{"compound": "a-Se0.456As0.38Sb0.09S0.074", "method": "HSE", "remark": "a learned potential made the glass", "computed E_gap (excl. tail states) [eV]": 2.105}
{"compound": "a-Te0.59Ge0.23Sb0.18", "method": "r2SCAN+D3", "remark": "a learned potential made the glass", "computed E_gap (excl. tail states) [eV]": 0.932}
{"compound": "amorphous Si17Ga8Se75", "method": "r2SCAN+D3", "remark": "a learned potential made the glass", "computed E_gap (excl. tail states) [eV]": 1.696}
{"compound": "a-Se0.77Ge0.23", "method": "r2SCAN+D3", "remark": "a learned potential made the glass", "computed E_gap (excl. tail states) [eV]": 1.760}
{"compound": "a-Se0.459Te0.361Ge0.18", "method": "HSE", "remark": "a learned potential made the glass", "computed E_gap (excl. tail states) [eV]": 1.749}
{"compound": "a-Te0.65Ge0.28Ga0.07", "method": "HSE", "remark": "a learned potential made the glass", "computed E_gap (excl. tail states) [eV]": 1.276}
{"compound": "a-Se0.75Ge0.14Si0.11", "method": "HSE", "remark": "a learned potential made the glass", "computed E_gap (excl. tail states) [eV]": 2.429}
{"compound": "a-Te0.43Ge0.27Si0.17As0.13", "method": "HSE", "remark": "a learned potential made the glass", "computed E_gap (excl. tail states) [eV]": 1.449}
{"compound": "a-Se0.434Ge0.23S0.186Sb0.15", "method": "HSE", "remark": "a learned potential made the glass", "computed E_gap (excl. tail states) [eV]": 2.325}
{"compound": "amorphous Ge31As8Se61", "method": "r2SCAN+D3", "remark": "a learned potential made the glass", "computed E_gap (excl. tail states) [eV]": 1.604}
{"compound": "a-Se0.56As0.36Si0.08", "method": "HSE", "remark": "a learned potential made the glass", "computed E_gap (excl. tail states) [eV]": 2.356}
{"compound": "a-Te0.47Ge0.35Ga0.1Si0.08", "method": "HSE", "remark": "a learned potential made the glass", "computed E_gap (excl. tail states) [eV]": 1.408}